First-principles data

α-cristobalite SiO₂(101) surface with 4.9 single silanol groups per nm², band of the antisymmetric C-H stretch of CH3 bonded to Al (6 modes per cell) at the reacting site after the step O-SiMe3* + [AlMe2(OiPr)]2 → O-Al2Me3(OiPr)2* + SiMe4 (earlier: SiMe3(NMe2) binds at O-H and loses NMe2 as HNMe2), cell area 1.6 nm² by rev-vdW-DF2 (remark: not checked against measurements; the product may have lower forms) => infrared intensity per cell for polarization perpendicular to the surface 10 km/mol